{"formula": "amorphous SiO2 with 4.1 OH per nm²", "case": "reaction [C2H3O2]* + Hf(NMe2)4 → NMe2* + [C2H3O2]Hf(NMe2)3 (Hf(NMe2)4 = tetrakis(dimethylamido)hafnium) at a full inhibitor layer of acetic acid (bound by AcOH + OH* → C2H3O2* + H2O; 3.4 per nm²), 1.45 nm² cell, gas at 10 Pa", "xc": "transition-state theory on ωB97M-V//r²SCAN+rVV10", "remark": "not checked against measurements; from a constrained structure, not a true saddle; one patch of a glass that a learned potential made; the slab has a lower form; with estimated vibrations", "Arrhenius activation energy of the surface reaction starting from the adsorbed state at 250 °C [eV]": 0.04, "log10 of the surface reaction rate constant relative to the adsorbed state, k in s⁻¹, T = 250 °C": 12.7, "log10 of the reverse rate constant in s⁻¹ at 250 °C": 5.5, "log10 γ (γ = reaction probability per collision) at 250 °C": -0.1}
{"formula": "amorphous Si₃N₄ surface with 4.3 NH₂ nm⁻² and 4.3 NH nm⁻²", "case": "reaction N-H* + MoCl5 → N-MoCl4* + HCl at a full inhibitor layer of HCOOH (bound by HCOOH + NH2* → CHO2* + NH3; 4.3 per nm²), less one molecule per cell,, supercell area 1.16 nm², p_gas = 10 Pa", "xc": "transition-state theory on HSE06-D3(BJ)//r²SCAN+rVV10", "remark": "not checked against measurements; its edge-sharing tetrahedra may be unusually reactive; one patch of a glass that a learned potential made; the slab has a lower form; with estimated vibrations", "Arrhenius activation energy of the surface reaction starting from the adsorbed state at 400 °C [eV]": 1.23, "log10 of the surface reaction rate constant relative to the adsorbed state, k in s⁻¹, T = 400 °C": 4.0, "log10 of the reverse rate constant in s⁻¹ at 400 °C": 3.4, "log10 γ (γ = reaction probability per collision) at 400 °C": -3.5}
{"formula": "clean Ru(101̄0)", "case": "reaction HfCl4 → HfCl3* + Cl*, supercell area 0.92 nm², p_gas = 10 Pa", "xc": "transition-state theory on r²SCAN+rVV10", "remark": "this method missed its lab check on sticking probabilities; r2SCAN+rVV10's magnetism here may be an artefact", "Arrhenius activation energy of the surface reaction starting from the adsorbed state at 250 °C [eV]": 0.27, "base-10 logarithm of the Arrhenius A factor for reaction from the adsorbed precursor state in s⁻¹ at 250 °C": 12.8, "log10 of the surface reaction rate constant relative to the adsorbed state, k in s⁻¹, T = 250 °C": 10.2, "log10 of the reverse rate constant in s⁻¹ at 250 °C": 11.5, "log10 of forward reaction events per site per second at 250 °C, disregarding the reverse reaction": 4.1}